rev-vdW-DF2//r2SCAN+rVV10 gives (cyclopentadienyl)trimethoxohafnium adsorbed on bare TiN(100) (1.16 nm² cell) (remark: not checked against measurements; crowded by its periodic images) a molecular adsorption energy (negative if bound) of -2.88 eV. PBEsol predicts that polar orthorhombic (Pca21) ZrO2 with Y on 12.5% of the cation sites and W on 6.25% of the cation sites (stress-free, one quasi-random Zr26Y4W2O64 cell) has a mean static permittivity (at fixed strain) of 27.6, a static permittivity along the long axis a (at fixed strain) of 23.0, a static permittivity along b (at fixed strain) of 31.0 and a static permittivity along the polar axis c (at fixed strain) of 28.9.